Simulation summary

Crystal, Case, Functional, Shortest Ni–Al bond [angstrom], d_max(Ni–Al) [angstrom], Shortest Ni–Ni bond [angstrom], Upper end of the Ni–Ni bond-length range [angstrom], Surface–adsorbate Ni–Al bond length [angstrom]
pristine NiAl (110) facet, "surface Ni atom (bonded to 6 Al and 4 Ni, and to Al of the adsorbate; 0.2 Å below the adsorbate-free surface's top heavy atom) beside intact adsorbed Al(NMe2)3, surface concentration Γ = 1.08 nm⁻²", r2SCAN+rVV10, 2.39, 2.54, 2.75, 2.91, 2.37